[DFT-r2SCAN] Ba₅CaIr₄O₁₈ (barium calcium iridium oxide) (space group P1): density = 7.31 g/cm³, energy above competing phases = 40 meV/atom, cohesive energy = 5.16 eV/atom
[DFT-r2SCAN] Zr₂CBr₂ (space group P3̄m1): density = 5.65 g/cm³, cohesive energy = 5.78 eV/atom, states at Fermi level = 0.219 per eV per atom